r2SCAN, of the electrons alone, at long wavelengths gives Tl2Hg3S4 in C2/c, monoclinic a n_max − n_min of 0.255 and an optical refractive index of 2.890. r2SCAN+rVV10 gives CdIn4Sb4S in R3m, rhombohedral a magnetic moment per atom of 0.00 μB per atom. r2SCAN+rVV10 gives Ti(N3)Cl3 in Cm, monoclinic an E_form of -0.85 eV per atom. r2SCAN gives ZrCuSi2 in P4/nmm, tetragonal a density of 5.66 g cm⁻³, an energy above the convex hull of competing phases of 23 meV per atom, a cohesive energy Ec of 5.27 eV per atom and a D(EF) of 0.36 per eV per atom.